Simulation summary

formula	space group	case	functional	remark	result
gaseous Sn(NMe2)⁻	-	triplet, anion of: (dimethylamido)tin	ωB97X-D3(BJ)	-	Sn–N separation 2.135 Å
NH2/H-terminated Si(100)-(2×1) (one of each per dimer, all NH2 on the same side of the dimer row)	-	reaction aniline → NHPh* + H* (by N-H scission, opening one of the surface's Si-Si bonds), lateral cell area: 1.18 nm²	HSE06-D3(BJ)//r2SCAN+rVV10	r2SCAN+rVV10 missed its lab check on barriers; the saddle covers only part of the step	activation barrier from the adsorbed state 1.19 eV; apparent barrier (transition state vs. separated reactants) 0.45 eV
amorphous SiO2 surface with an OH density of 4.1 nm⁻²	-	reaction [C4H7O2]* + HfCl4 → Cl* + [C4H7O2]HfCl3 at a full inhibitor layer of butanoic acid (bound by nPrCOOH + OH* → C4H7O2* + H2O; 3.4 per nm²), lateral cell area: 1.45 nm²	optB88-vdW//r2SCAN+rVV10	not checked against measurements; one patch of a glass that a learned potential made; the separated products may be too high; the slab has a lower form	overall reaction energy, separated reactants to separated products 0.61 eV
In dangling bond with two P and one O back bonds near the interface between HfO2 and In-terminated InP(001)	-	0.9 Å into the InP from interface 2, the lower cation-terminated (001) face of InP against HfO2, total charge 0, reaction: In• + H2 → In-H + H	HSE06	one path at one site in one model; the dangling bond's spin starts on another atom; the released atom ends up bonded, not free; not checked against measurements	forward barrier height 1.86 eV; energy of the transition state relative to the final state 0.62 eV; energy of the final state relative to the initial state 1.24 eV
adsorbed ClF3 on a bare α-Al2O3 (0001) surface	-	undissociated, 0.73 molecules/nm²	r2SCAN+rVV10	not checked against measurements; at best metastable, as a reacted form is lower in r2SCAN+rVV10	adsorption energy (negative if bound) -1.26 eV
elementary step Si2H6* → SiH3SiH2* + H* on the Ru/Si-terminated (110) surface of RuSi in the CsCl structure type	-	-	r2SCAN+rVV10//rev-vdW-DF2	the same calculation in rev-vdW-DF2 missed its lab check; an adsorbate has partly split; it probably has a faster way to split	activation barrier relative to the adsorbed reactant 0.60 eV
Ge_Al substitutional defect at the 180° DW on (11-20) in wz-AlN	-	armchair inversion domain boundary, defect charge state +1, one defect per 107 Å² of wall area, wall kept planar as it moves	HSE06 on r2SCAN+rVV10 geometries	not checked against measurements	domain-wall motion barrier without the defect, for the same wall area 2.017 eV
initially bare bixbyite Y2O3(111) surface at an adsorbed HF coverage of 0.5 nm⁻²	-	lateral cell area of 1.94 nm²	r2SCAN+rVV10	-	mean Bader charge of added H bonded to 1 O 0.57 e; d_H-O (avg.), added H bound to 1 O 0.962 Å
W36Si24N40 (amorphous)	-	rapidly cooled from the liquid state	PBEsol	a learned potential made the glass	shortest Si–Si nearest-neighbor distance 2.30 Å; shortest Si–W distance 2.35 Å; shortest Si–N distance 1.68 Å; shortest W–W nearest-neighbor distance 2.50 Å; shortest W–N distance 1.81 Å; shortest N–N nearest-neighbor distance 2.39 Å
CH2CHCH adsorbed on the Co(0001) surface	-	-	rev-vdW-DF2	-	Bader charge on the adsorbate (net) -0.69 e; ΔΦ_ads at an area of 0.85 nm² per adsorbate -0.67 eV; highest adsorbate normal-mode frequency (harmonic approximation) 3023 cm-1
layer of (001)-oriented m-HfO2 with an amorphous SiO2 underlayer	-	O atom (bonded to 2 Si at 1.59 to 1.79 Å with an angle of 134°; 2.3 Å from the defect's centre; 4.1 Å into the amorphous SiO2 from the interface) at interstitial H (charge -1; 5.2 Å into the amorphous SiO2 from the interface) in a stack	r2SCAN ΔSCF on HSE06 geometries	atoms' shifts narrowly missed their lab check; one small model of the interface	O 1s core-level shift relative to the same atom in the defect-free structure -2.62 eV
AbA BaB stacking configuration of the H-WSTe-on-MoSe2 bilayer (S-W-Te, S facing MoSe2)	-	sites labeled bottom to top, uppercase for anions and lowercase for cations, strained to the same lattice parameter	optB86b-vdW	not checked against measurements; sensitive to the choice of valence shells	d_int (distance between the layers' facing atomic planes) 3.108 Å
bixbyite In2O3	Ia-3, #206	Zn dopant on an In site, charge +1, spin 1, on the In site with 6 O at a mean 2.19 Å, about C2 symmetry, nucleus: In with 6 O at 2.11 to 2.25 Å, 4.36 Å from the atom with the most spin, mean of 2 alike	HSE06	a lower, rearranged state exists; the isotropic part lacks core polarization	¹¹⁵In isotropic hyperfine constant -13.6 MHz; b(¹¹⁵In) (A∥ = a + 2b) 0.42 MHz
amorphous mixed oxide of indium, gallium and zinc in the atomic proportions 1:2:1	-	O atom (bonded to 1 In, 2 Ga and 1 Zn; 3.10 Å from the defect) at an O vacancy holding one H (charge +1; as H on metal; the missing O was bonded to 1 In, 2 Ga and 1 Zn; nearest metals Ga at 1.8 Å, In at 2.0 Å, Ga at 2.5 Å, Zn at 2.6 Å and Ga at 3.7 Å)	LAK on r2SCAN geometries	such values missed their lab check; a learned potential made the glass	¹⁷O quadrupolar coupling constant C_Q 1.80 MHz
splitting of a free SnFBr molecule into neutral SnF and Br fragments	-	-	B2GP-PLYP-D3(BJ)//ωB97X-D3(BJ)	not checked against measurements	bond dissociation energy at 0 K 3.49 eV
melt-quenched amorphous InGaZnO4 (quench rate 3 K/ps)	-	O atom (bonded to 1 In, 2 Ga and 1 Zn; 2.71 Å from the defect) at an O vacancy (charge 0; the missing O was bonded to 3 In and 1 Zn; nearest metals In at 1.4 Å, In at 2.0 Å, In at 2.7 Å, Zn at 2.7 Å and Ga at 3.1 Å)	r2SCAN	such values missed their lab check; a learned potential made the glass; it may ionize in a larger cell	¹⁷O quadrupolar coupling constant C_Q 2.97 MHz; asymmetry parameter of the nuclear quadrupole interaction 0.37